According to OFR2, the (110) facet of TiCoNiZn (space group F-43m) (10.2 Å thick film) has a work function of 4.46 eV. At the HSE level, Ti substituting for Sc in ScCuGa2 (space group P4/mmm) (1 in 8) shows an average DOS within approximately ±0.4 eV of the Fermi level of 0.393 states/eV per atom. According to PBEsol+DMFT, a neutral oxygen vacancy (site 4 of 4) in Rb₄CuSi₂O₇ (space group P-1) (supercell of 28 atoms) has a maximum long-time d-shell magnetic moment in the paramagnetic phase of 0.858 μ_B and a max. instantaneous d moment of 0.948 μ_B. According to EAM (force field), the (10-10) facet of NiAgCu₄ (space group P-3m1) (6.7 Å thick film) has a surface energy σ of 1.43 J/m².